- In3Pt2ScY2 in Amm2, No. 38: r2SCAN interband part of Im ε(ω) at a photon energy of 0.5 eV 47, interband part of Im ε(ω) at a photon energy of 0.75 eV 35, interband part of Im ε(ω) at a photon energy of 1 eV 48, interband part of Im ε(ω) at a photon energy of 1.25 eV 37, interband part of Im ε(ω) at a photon energy of 1.5 eV 28, interband part of Im ε(ω) at a photon energy of 2 eV 18
- Al2COSc6 in Fm-3m, No. 225: r2SCAN bare plasma frequency ωpl 3.04 eV, Fermi-surface rms average of vF 3.53 ×10⁵ m/s, interconnect figure of merit ρλ 19.3 ×10⁻¹⁶ Ω m²
- CaNRhSi in P4/nmm, No. 129: r2SCAN V/N 15.6 Å³ per atom
- Al2MgPd in Cmcm, No. 63: r2SCAN occupation n_4d per Pd atom 9.4, occupied Pd 4d band center relative to the Fermi level -4.22 eV, occupation n_3p per Al atom 2.5, occupied Al 3p band center relative to the Fermi level -3.28 eV
- C8H6F3IO6S in P-1, No. 2: HSE06 calculated minimum direct band gap 4.35 eV, calculated band gap including spin-orbit coupling 4.34 eV, calculated minimum vertical band gap in the presence of SOC 4.36 eV
- B12Cl12Cs2 in R-3, No. 148: r2SCAN occupation n_5p per Cs atom 6.0, centroid of the occupied Cs 5p PDOS (E_VBM = 0) -6.87 eV, occupation n_2p per B atom 2.3, occupation n_3p per Cl atom 5.3, centroid of the occupied Cl 3p PDOS (E_VBM = 0) -2.47 eV
- C14H14MoO6 in P-1, No. 2: r2SCAN+rVV10 mean Bader atomic volume of molybdenum 13.2 Å3, mean Bader atomic volume of hydrogen 6.0 Å3, mean Bader atomic volume of carbon 9.3 Å3, mean Bader atomic volume of oxygen 17.6 Å3
- Cu2MoO12Sr4W in P4/m, No. 83: r2SCAN stiffness matrix element C11 268 GPa, stiffness matrix element C12 87.4 GPa, stiffness matrix element C13 102 GPa, stiffness matrix element C33 172 GPa, stiffness matrix element C44 48.5 GPa, stiffness matrix element C66 76.5 GPa